We ran rigid-ion Morse (force field) on GeO7Sc2Si [Cm, no. 8] and found that its lowest optical phonon at the zone centre (negative if imaginary) is 109.5 cm⁻¹.
When CdMgSSe [P3m1, no. 156] ((0001) in-plane biaxial strain of +0.75%) is calculated with DFT (PBE), the lowest optical phonon at the zone centre (negative if imaginary) is 49.91 cm⁻¹, the mean electronic relative permittivity is 5.315 and the long-wavelength refractive index (mean over directions) is 2.305.